Calculated properties

[DFT (PBEsol)] asymmetric coincidence-site-lattice boundary Σ23 (5 -14 3)/(-5 -13 6) in bcc Mo, misoriented by 40.5°, with interstitial O, rank 8 among 86 sites, lowest MLIP energy first, solute density 0.66 nm⁻² (remark: not checked against measurements): binding energy relative to the solute's most stable bulk Mo site, negative when bound = -2.04 eV